{"compound": "intermetallic Ta4Sn", "space_group": "C2/m, no. 12", "method": "r²SCAN", "interband ε2 (3 eV)": 18, "interband ε2 (5 eV)": 16}
{"compound": "intermetallic NiRhCuSn", "space_group": "F-43m, no. 216", "method": "r²SCAN", "interband ε2 (0.5 eV)": 32, "interband ε2 (0.75 eV)": 19, "interband ε2 (1 eV)": 20, "interband ε2 (1.25 eV)": 21, "interband ε2 (1.5 eV)": 17, "interband ε2 (2 eV)": 13}
{"compound": "intermetallic YNiAu", "space_group": "C2/m, no. 12", "method": "r²SCAN", "interband ε2 (0.5 eV)": 50, "interband ε2 (0.75 eV)": 34, "interband ε2 (1 eV)": 29, "interband ε2 (1.25 eV)": 28, "interband ε2 (1.5 eV)": 27, "interband ε2 (2 eV)": 20}
{"compound": "pyrochlore Rh2Lu2O7", "method": "r²SCAN", "interband ε2 (0.5 eV)": 19, "interband ε2 (0.75 eV)": 6.9, "interband ε2 (1 eV)": 2.9, "interband ε2 (1.25 eV)": 1.9, "interband ε2 (1.5 eV)": 0.60, "interband ε2 (2 eV)": 0.70}
{"compound": "Zr2FeCo", "space_group": "Fm-3m", "method": "r²SCAN", "interband ε2 (3 eV)": 17, "interband ε2 (5 eV)": 12}
{"compound": "Sr2AgAu4Si3 (strontium silver gold silicide)", "space_group": "P-4m2, no. 115", "method": "r²SCAN", "interband ε2 (3 eV)": 8.5, "interband ε2 (5 eV)": 5.7}
{"compound": "YRh4In", "space_group": "F-43m", "method": "r²SCAN", "interband ε2 (0.5 eV)": 99, "interband ε2 (0.75 eV)": 83, "interband ε2 (1 eV)": 47, "interband ε2 (1.25 eV)": 34, "interband ε2 (1.5 eV)": 40, "interband ε2 (2 eV)": 28}
{"compound": "La8Bi3Te4Se", "space_group": "R-3m", "method": "r2SCAN+rVV10", "interband ε2 (3 eV)": 8.4, "interband ε2 (5 eV)": 9.0}
{"compound": "La2AlSb4 (lanthanum aluminum antimonide)", "space_group": "P-4m2, no. 115", "method": "r2SCAN+rVV10", "interband ε2 (0.5 eV)": 25, "interband ε2 (0.75 eV)": 23, "interband ε2 (1 eV)": 13, "interband ε2 (1.25 eV)": 11, "interband ε2 (1.5 eV)": 8.7, "interband ε2 (2 eV)": 11}
{"compound": "AuSe (gold selenide)", "space_group": "C2/c, no. 15", "method": "r²SCAN", "interband ε2 (3 eV)": 7.2, "interband ε2 (5 eV)": 11}
{"compound": "intermetallic Mg6RhBi2", "space_group": "P-62m, no. 189", "method": "r²SCAN", "interband ε2 (3 eV)": 14, "interband ε2 (5 eV)": 6.1}
{"compound": "AuTi5N4 (gold titanium nitride)", "space_group": "R-3m, no. 166", "method": "r²SCAN", "interband ε2 (3 eV)": 5.7, "interband ε2 (5 eV)": 7.2}
{"compound": "CoSc2IrO8", "space_group": "Cmmm", "method": "r2SCAN+U", "interband ε2 (0.5 eV)": 8.0, "interband ε2 (0.75 eV)": 8.8, "interband ε2 (1 eV)": 7.5, "interband ε2 (1.25 eV)": 7.5, "interband ε2 (1.5 eV)": 10, "interband ε2 (2 eV)": 9.4}
{"compound": "ordered BaIn1.5Ga2Al0.5", "space_group": "P-4m2, no. 115", "method": "r²SCAN", "interband ε2 (0.5 eV)": 50, "interband ε2 (0.75 eV)": 32, "interband ε2 (1 eV)": 20, "interband ε2 (1.25 eV)": 24, "interband ε2 (1.5 eV)": 27, "interband ε2 (2 eV)": 27}
{"compound": "Nb9Ni4Si (niobium nickel silicide)", "space_group": "I4/mcm, no. 140", "method": "r²SCAN", "interband ε2 (3 eV)": 19, "interband ε2 (5 eV)": 11}
{"compound": "intermetallic Ag7In2Ga2", "space_group": "C2/m, no. 12", "method": "r²SCAN", "interband ε2 (0.5 eV)": 106, "interband ε2 (0.75 eV)": 72, "interband ε2 (1 eV)": 54, "interband ε2 (1.25 eV)": 49, "interband ε2 (1.5 eV)": 38, "interband ε2 (2 eV)": 21}
{"compound": "intermetallic Mg8Rh2Ag", "space_group": "C2/m, no. 12", "method": "r²SCAN", "interband ε2 (0.5 eV)": 67, "interband ε2 (0.75 eV)": 57, "interband ε2 (1 eV)": 32, "interband ε2 (1.25 eV)": 25, "interband ε2 (1.5 eV)": 20, "interband ε2 (2 eV)": 17}
{"compound": "intermetallic Sc5Rh2PdIn2", "space_group": "P4/mbm, no. 127", "method": "r²SCAN", "interband ε2 (0.5 eV)": 79, "interband ε2 (0.75 eV)": 60, "interband ε2 (1 eV)": 41, "interband ε2 (1.25 eV)": 27, "interband ε2 (1.5 eV)": 19, "interband ε2 (2 eV)": 19}
{"compound": "intermetallic Ni3Cu", "space_group": "P-6m2, no. 187", "method": "r²SCAN", "interband ε2 (0.5 eV)": 46, "interband ε2 (0.75 eV)": 57, "interband ε2 (1 eV)": 44, "interband ε2 (1.25 eV)": 34, "interband ε2 (1.5 eV)": 31, "interband ε2 (2 eV)": 24}
{"compound": "intermetallic Zr3NiBi", "space_group": "P2_1/m, no. 11", "method": "r²SCAN", "interband ε2 (0.5 eV)": 72, "interband ε2 (0.75 eV)": 55, "interband ε2 (1 eV)": 36, "interband ε2 (1.25 eV)": 26, "interband ε2 (1.5 eV)": 23, "interband ε2 (2 eV)": 17}
{"compound": "intermetallic Tm6Zn23", "space_group": "Fm-3m, no. 225", "method": "r²SCAN", "interband ε2 (0.5 eV)": 58, "interband ε2 (0.75 eV)": 47, "interband ε2 (1 eV)": 48, "interband ε2 (1.25 eV)": 43, "interband ε2 (1.5 eV)": 42, "interband ε2 (2 eV)": 24}
{"compound": "intermetallic Sr2Pd3AgGa4", "space_group": "P-4m2, no. 115", "method": "r²SCAN", "interband ε2 (3 eV)": 4.0, "interband ε2 (5 eV)": 4.4}
{"compound": "intermetallic Ti2Nb3Al4", "space_group": "C2/m, no. 12", "method": "r²SCAN", "interband ε2 (0.5 eV)": 69, "interband ε2 (0.75 eV)": 51, "interband ε2 (1 eV)": 48, "interband ε2 (1.25 eV)": 38, "interband ε2 (1.5 eV)": 30, "interband ε2 (2 eV)": 22}
{"compound": "MnGa2AsO8", "space_group": "Cmmm", "method": "r2SCAN+U", "interband ε2 (0.5 eV)": 7.7, "interband ε2 (0.75 eV)": 2.9, "interband ε2 (1 eV)": 1.5, "interband ε2 (1.25 eV)": 1.2, "interband ε2 (1.5 eV)": 1.0, "interband ε2 (2 eV)": 0.39}
{"compound": "Sr2MgRhZn6", "space_group": "R-3m", "method": "r²SCAN", "interband ε2 (3 eV)": 7.5, "interband ε2 (5 eV)": 4.0}
{"compound": "Y6Si2PSe3", "space_group": "C2/m, no. 12", "method": "r²SCAN", "interband ε2 (0.5 eV)": 0.91, "interband ε2 (0.75 eV)": 1.8, "interband ε2 (1 eV)": 3.8, "interband ε2 (1.25 eV)": 7.6, "interband ε2 (1.5 eV)": 10, "interband ε2 (2 eV)": 8.8}
{"compound": "MoRh2Cu", "space_group": "Pmmn", "method": "r²SCAN", "interband ε2 (3 eV)": 33, "interband ε2 (5 eV)": 8.4}
{"compound": "La2Cu7Al12", "space_group": "P-3", "method": "r²SCAN", "interband ε2 (0.5 eV)": 98, "interband ε2 (0.75 eV)": 55, "interband ε2 (1 eV)": 44, "interband ε2 (1.25 eV)": 42, "interband ε2 (1.5 eV)": 39, "interband ε2 (2 eV)": 30}
{"compound": "intermetallic CaLa3In12", "space_group": "P4/mmm, no. 123", "method": "r²SCAN", "interband ε2 (3 eV)": 6.7, "interband ε2 (5 eV)": 6.9}
{"compound": "intermetallic Ti5Co2", "space_group": "C2/c, no. 15", "method": "r²SCAN", "interband ε2 (0.5 eV)": 58, "interband ε2 (0.75 eV)": 53, "interband ε2 (1 eV)": 43, "interband ε2 (1.25 eV)": 37, "interband ε2 (1.5 eV)": 35, "interband ε2 (2 eV)": 25}
{"compound": "intermetallic Ba3Rh2In4", "space_group": "C2/m, no. 12", "method": "r²SCAN", "interband ε2 (0.5 eV)": 58, "interband ε2 (0.75 eV)": 42, "interband ε2 (1 eV)": 34, "interband ε2 (1.25 eV)": 24, "interband ε2 (1.5 eV)": 19, "interband ε2 (2 eV)": 14}
{"compound": "Sn2TeSe", "space_group": "R-3m", "method": "r2SCAN+rVV10", "interband ε2 (3 eV)": 18, "interband ε2 (5 eV)": 3.1}